First-principles data

| Crystal | Space group | Case | Functional | Remark | Result |
|---|---|---|---|---|---|
| Ga2Se2Te | Cc | calculated at 600 K | r2SCAN+rVV10 | - | a-axis lattice thermal conductivity 1.3 W/mK; κ_ph ∥ b 1.0 W/mK; κ_ph ∥ c 1.7 W/mK |
| fergusonite LuO4Ta | C2/c | calculated at 300 K | r2SCAN meta-GGA | - | a-axis lattice thermal conductivity 6.8 W/mK; κ_ph ∥ b 4.3 W/mK; κ_ph ∥ c 6.6 W/mK |
| CuGd3S7Si | P6_3 | calculated at 600 K | r2SCAN meta-GGA | - | a-axis lattice thermal conductivity 1.1 W/mK; κ_ph ∥ b 1.1 W/mK; κ_ph ∥ c 1.4 W/mK |
| IrO6PtSr | P312 | calculated at 300 K | r2SCAN meta-GGA | - | a-axis lattice thermal conductivity 11 W/mK; κ_ph ∥ b 11 W/mK; κ_ph ∥ c 3.5 W/mK |
| AlFeRhTi | F-43m | calculated at 600 K | r2SCAN meta-GGA | - | phonon thermal conductivity (κ_ph) 17 W/mK; lattice thermal conductivity without isotope scattering 18 W/mK; κ_L at 100 nm grain size 13 W/mK; phonon thermal diffusivity 5.6 mm²/s; C_V per unit volume 3.08 MJ/(m³ K); heat-capacity-weighted anharmonic linewidth (% of frequency) 0.51 |
| As2BaMg2O8 | R-3 | calculated at 600 K | r2SCAN meta-GGA | - | phonon thermal conductivity (κ_ph) 1.9 W/mK; lattice thermal conductivity without isotope scattering 1.9 W/mK; κ_L at 100 nm grain size 1.7 W/mK; phonon thermal diffusivity 0.66 mm²/s; C_V per unit volume 2.89 MJ/(m³ K); heat-capacity-weighted anharmonic linewidth (% of frequency) 4.9 |
| Ga4Mn | Im-3m | calculated at 300 K | r2SCAN meta-GGA | metallic, and in good metals electrons carry most of the heat; the lattice part leaves out scattering by electrons, so may be too high | phonon thermal conductivity (κ_ph) 8.2 W/mK; lattice thermal conductivity without isotope scattering 8.3 W/mK; κ_L at 100 nm grain size 5.7 W/mK; phonon thermal diffusivity 3.7 mm²/s; C_V per unit volume 2.24 MJ/(m³ K); heat-capacity-weighted anharmonic linewidth (% of frequency) 1.2 |
| MgP4 | P21/c | at 300 K | r2SCAN meta-GGA | - | a-axis lattice thermal conductivity 6.7 W/mK; κ_ph ∥ b 7.8 W/mK; κ_ph ∥ c 8.8 W/mK |